DFT results

Within harmonic transition-state theory on optB88-vdW//rev-vdW-DF2, the reaction C2H2* → 2 CH* on Ir(111) (remark: the same calculation in rev-vdW-DF2 missed its lab check on barriers) is found to have a 200 °C forward rate constant, log10(k/s⁻¹) of 6.2, a 300 °C forward rate constant, log10(k/s⁻¹) of 7.4, a 400 °C forward rate constant, log10(k/s⁻¹) of 8.2, a log10 of the reverse rate coefficient in s⁻¹ per surface site at 300 °C, for unit coverages of the reacting species of 2.0 and a reactive sticking coefficient at 300 °C (log10) of 0.0.
loss of one H atom from adsorbed SiH₃F to the surface, forming SiH₂F* and H*, on Si-terminated NiSi₂(111) was studied in harmonic transition-state theory on optB88-vdW//rev-vdW-DF2 (remark: the same calculation in rev-vdW-DF2 missed its lab check on barriers), where its 200 °C forward rate constant, log10(k/s⁻¹) equals 3.9, its 300 °C forward rate constant, log10(k/s⁻¹) equals 5.3, its 400 °C forward rate constant, log10(k/s⁻¹) equals 6.3, its log10 of the reverse rate coefficient in s⁻¹ per surface site at 300 °C, for unit coverages of the reacting species equals 0.3 and its reactive sticking coefficient at 300 °C (log10) equals -7.2.
the reaction Ti(N(CH3)2)2Cl* + AlH(CH3)2Cl* → TiH(N(CH3)2)2Cl* + Al(CH3)2Cl* on Al-terminated γ-TiAl(110) was studied in harmonic transition-state theory on rev-vdW-DF2 (remark: this method missed its lab check on barriers; a bond is so stretched that an adsorbate may be little more than its pieces; the barrier may be far too high, as the path may not begin at the reactant's lowest pose), where its log10 of the site-normalized forward rate constant in s⁻¹ at unit coverages, 200 °C equals 3.1, its log10 of the site-normalized forward rate constant in s⁻¹ at unit coverages, 300 °C equals 4.7 and its log10 of the site-normalized forward rate constant in s⁻¹ at unit coverages, 400 °C equals 5.8.
the reaction Ta(N(CH3)2)5(NH)* → Ta(N(CH3)2)4(NH)* + N(CH3)2* on N-terminated ε-TaN(10-11) was studied in harmonic transition-state theory on rev-vdW-DF2 (remark: this method missed its lab check on barriers), where its 200 °C forward rate constant, log10(k/s⁻¹) equals 6.6, its 300 °C forward rate constant, log10(k/s⁻¹) equals 7.8, its 400 °C forward rate constant, log10(k/s⁻¹) equals 8.6 and its log10 of the reverse rate coefficient in s⁻¹ per surface site at 300 °C, for unit coverages of the reacting species equals -19.1.
Within harmonic transition-state theory on r²SCAN+rVV10//rev-vdW-DF2, the bond scission of adsorbed CH₃C(CH₃)C(CH₃)CH₃ that gives CH₃C(CH₂)C(CH₃)CH₃* and H* on ruthenium (101̄1) (remark: the same calculation in rev-vdW-DF2 missed its lab check on barriers) is found to have a 200 °C forward rate constant, log10(k/s⁻¹) of 11.2, a 300 °C forward rate constant, log10(k/s⁻¹) of 11.4, a 400 °C forward rate constant, log10(k/s⁻¹) of 11.5, a log10 of the reverse rate coefficient in s⁻¹ per surface site at 300 °C, for unit coverages of the reacting species of 4.2 and a reactive sticking coefficient at 300 °C (log10) of 0.0.
Within harmonic transition-state theory on r²SCAN+rVV10//rev-vdW-DF2, the fragmentation of adsorbed Si₂H₆ into adsorbed SiH₃SiH₂ and one hydrogen adatom on the Si-terminated (111) face of C54 TiSi₂ precovered with chlorine at an areal density of 10.3 atoms/nm² (simulation cell of 1.36 nm² in the surface plane) (remark: the same calculation in rev-vdW-DF2 missed its lab check on clean surfaces' barriers; the surface itself rearranges; the layer rearranges into a lower form than its reference; an adsorbed state may be short-lived; it may split as it lands; the layer has a lower arrangement that the search missed; the barrier may be too high, as the path starts above the reactants' lowest state; counts from the reactant's rearranged layer; the top may be too high, as its layer is in a higher form than the reactant's; may include a further rebuilding of the surface) is found to have a 200 °C forward rate constant, log10(k/s⁻¹) of -5.4, a 300 °C forward rate constant, log10(k/s⁻¹) of -2.5 and a 400 °C forward rate constant, log10(k/s⁻¹) of -0.4.
Within harmonic transition-state theory on rev-vdW-DF2, the surface reaction CH₂OH_ads → HCHO_ads + H_ads on CoSi₂(110), Co/Si termination (remark: this method missed its lab check on barriers) is found to have a 200 °C forward rate constant, log10(k/s⁻¹) of 10.7, a 300 °C forward rate constant, log10(k/s⁻¹) of 11.1, a 400 °C forward rate constant, log10(k/s⁻¹) of 11.4 and a log10 of the reverse rate coefficient in s⁻¹ per surface site at 300 °C, for unit coverages of the reacting species of 4.1.
Within harmonic transition-state theory on optB88-vdW//rev-vdW-DF2, the surface reaction CH₃CH(CH₃)NCHCHNC(CH₂)CH₃_ads → CH₃CH(CH₃)NCHCHNC(CH)CH₃_ads + H_ads on NiAl(110), Al/Ni termination (remark: the same calculation in rev-vdW-DF2 missed its lab check on barriers) is found to have a 200 °C forward rate constant, log10(k/s⁻¹) of 8.1, a 300 °C forward rate constant, log10(k/s⁻¹) of 9.0, a 400 °C forward rate constant, log10(k/s⁻¹) of 9.6, a log10 of the reverse rate coefficient in s⁻¹ per surface site at 300 °C, for unit coverages of the reacting species of 8.2 and a reactive sticking coefficient at 300 °C (log10) of 0.0.
N₂H₄* + Cl* -> NH₂NH* + HCl* on Cu (111) was studied in harmonic transition-state theory on RPBE//rev-vdW-DF2 (remark: a lower minimum lies just before the saddle), where its log10 of the site-normalized forward rate constant in s⁻¹ at unit coverages, 200 °C equals -0.2, its log10 of the site-normalized forward rate constant in s⁻¹ at unit coverages, 300 °C equals 1.9 and its log10 of the site-normalized forward rate constant in s⁻¹ at unit coverages, 400 °C equals 3.3.
Within harmonic transition-state theory on rev-vdW-DF2, scission of surface-bound CHNH₂ into surface-bound NH₂ and CH on the Al/Rh termination of RhAl(110) (remark: this method missed its lab check on barriers) is found to have a 200 °C forward rate constant, log10(k/s⁻¹) of 3.3, a 300 °C forward rate constant, log10(k/s⁻¹) of 4.9, a 400 °C forward rate constant, log10(k/s⁻¹) of 6.1 and a log10 of the reverse rate coefficient in s⁻¹ per surface site at 300 °C, for unit coverages of the reacting species of 5.7.
the reaction Ru(acac)(CO)2* → Ru(acac)(CO)* + CO* on Al-terminated RuAl(100) (acac: acetylacetonate) was studied in harmonic transition-state theory on optB88-vdW//rev-vdW-DF2 (remark: the same calculation in rev-vdW-DF2 missed its lab check on barriers), where its 200 °C forward rate constant, log10(k/s⁻¹) equals -2.7, its 300 °C forward rate constant, log10(k/s⁻¹) equals 0.1, its 400 °C forward rate constant, log10(k/s⁻¹) equals 2.1 and its log10 of the reverse rate coefficient in s⁻¹ per surface site at 300 °C, for unit coverages of the reacting species equals 6.7.
the bond scission of adsorbed CH₃O that gives CH₃* and O* on molybdenum (111) was studied in harmonic transition-state theory on r²SCAN+rVV10//rev-vdW-DF2 (remark: the same calculation in rev-vdW-DF2 missed its lab check on barriers), where its 200 °C forward rate constant, log10(k/s⁻¹) equals -0.7, its 300 °C forward rate constant, log10(k/s⁻¹) equals 1.6, its 400 °C forward rate constant, log10(k/s⁻¹) equals 3.3 and its log10 of the reverse rate coefficient in s⁻¹ per surface site at 300 °C, for unit coverages of the reacting species equals -8.8.
CH₃(ads) → CH₂(ads) + H(ads) on Si-terminated tetragonal MoSi₂(112) was studied in harmonic transition-state theory on optB88-vdW//rev-vdW-DF2 (remark: the same calculation in rev-vdW-DF2 missed its lab check on barriers; the surface itself rearranges), where its 200 °C forward rate constant, log10(k/s⁻¹) equals -3.0, its 300 °C forward rate constant, log10(k/s⁻¹) equals -0.4, its 400 °C forward rate constant, log10(k/s⁻¹) equals 1.5 and its log10 of the reverse rate coefficient in s⁻¹ per surface site at 300 °C, for unit coverages of the reacting species equals 3.7.
Within harmonic transition-state theory on r²SCAN+rVV10//rev-vdW-DF2, the reaction CHCHCHCHCHC* → CCHCHCHCHC* + H* on Rh(111) (remark: the same calculation in rev-vdW-DF2 missed its lab check on barriers; the slab's lower magnetic state isn't used) is found to have a 200 °C forward rate constant, log10(k/s⁻¹) of 10.4, a 300 °C forward rate constant, log10(k/s⁻¹) of 10.9, a 400 °C forward rate constant, log10(k/s⁻¹) of 11.3 and a log10 of the reverse rate coefficient in s⁻¹ per surface site at 300 °C, for unit coverages of the reacting species of 8.0.
Within harmonic transition-state theory on rev-vdW-DF2, the reaction between RuCl₂(CO)₃ and SiI₃ adsorbates giving surface-bound RuCl(CO)₃ and SiClI₃ on the (110) face of CsCl-type RuSi terminated by both ruthenium and silicon (remark: this method missed its lab check on barriers; further bonds break past the saddle) is found to have a log10 of the site-normalized forward rate constant in s⁻¹ at unit coverages, 200 °C of 1.7, a log10 of the site-normalized forward rate constant in s⁻¹ at unit coverages, 300 °C of 3.8, a log10 of the site-normalized forward rate constant in s⁻¹ at unit coverages, 400 °C of 5.3 and a log10 of the reverse rate coefficient in s⁻¹ per surface site at 300 °C, for unit coverages of the reacting species of 13.1.
Within harmonic transition-state theory on RPBE//rev-vdW-DF2, the dissociation step *CCCHCH(O)O → *CHCC + *HCOO on the (110) facet of W is found to have a 200 °C forward rate constant, log10(k/s⁻¹) of 3.3, a 300 °C forward rate constant, log10(k/s⁻¹) of 5.2, a 400 °C forward rate constant, log10(k/s⁻¹) of 6.6 and a log10 of the reverse rate coefficient in s⁻¹ per surface site at 300 °C, for unit coverages of the reacting species of 5.1.